First-principles data

Compound, System, Theory, Shortest bond from adsorbate N to surface In [Å], "Shortest hydrogen bond (N-H···O, from the adsorbate's H to the acceptor) [Å]", Largest change in C-N bond length on adsorption [Å], Largest change in N-H bond length on adsorption [Å]
"HNMe2 adsorbed on hydroxylated bixbyite In2O3(111), with 3.4 bridging OH per nm²", "coverage 0.56 per nm², intact", r²SCAN+rVV10, 2.35, 1.92, 0.017, 0.017